First-principles data

rhombohedral lithium indium oxide (LiInO2) (R-3m); r²SCAN; D_calc 5.86 g/cm^3; ΔE vs. competing phases 19 meV per atom; cohesive energy (E_coh) 4.35 eV atom⁻¹
tetragonal ZnAc2O4 (I4/mmm); r²SCAN; net magnetization 0.0 μ_B/atom
RbFeO2 (Fd-3m); r2SCAN+U; ΔHf -1.7 eV atom⁻¹
orthorhombic BeInF3 (Pbcm); r2SCAN+rVV10; calculated smallest valence-to-conduction band separation at the same k-point 3.16 eV